First-principles data

formula	symmetry	method	V/N [Å³ per atom]
MoWSr2O6	#14	r2SCAN+U	13.0
Cs3O	#193	r2SCAN+rVV10	60.8
PuBe2TlF8	#148	r2SCAN	15.0
LaCa2Ba	#123	r2SCAN	46.8
Pt2Pd8Ge	#12	r2SCAN	14.9
C12H22F3OP	#9	r2SCAN+rVV10	8.6
In2HfSc9	#123	r2SCAN	23.5
Cu5Zn2Ge	I4/mmm	r2SCAN	12.4